Simulation summary

## Ca₂HfSnO₆ (calcium hafnium tin oxide) (space group #38)
DFT (PBEsol) results
enthalpy of formation: -2.8 eV per atom

## nickel monoselenide (NiSe) (space group #160)
rev-vdW-DF2 results
enthalpy of formation: -0.3 eV per atom
measured: NiSe (phase not stated): formation enthalpy -0.306 eV/atom (298 K)

## Na₂PO₈I (space group #143)
WC results
enthalpy of formation: -0.9 eV per atom

## C11b tungsten silicide
DFT (PBE) results
enthalpy of formation: -0.3 eV per atom
measured: formation enthalpy -92.9 kJ/mol (tetragonal)

## Ca₂TiPbO₆ (calcium titanium lead oxide) (space group #123)
MACE-MPA-0 (machine-learned potential) results
enthalpy of formation: -2.4 eV per atom

## ordered Hf₁.₅Ti₁.₅C₂ (space group #156)
PET-OMAD-S (machine-learned potential) results
enthalpy of formation: -0.7 eV per atom

## Mo₃ReS₅Se₃ (space group #156)
PBE+D3(BJ) results
enthalpy of formation: -0.7 eV per atom

## Ta₄Ru₂C₃N₃ (space group #189)
SevenNet-l3i5 (machine-learned potential) results
enthalpy of formation: -0.4 eV per atom